DFT results

We ran LDA on MgSiAs2 (space group P3m1) and found that its DOS near EF (about ±0.2 eV) is 0.247 states/eV per atom and its mean Fermi speed is 3.027 10⁵ m/s.

We ran GGA-PBE on CsSrBr3 (space group Pnma) (remark: doubtful) and found that its hole effective mass (harmonic mean over directions) is 4.667 m₀.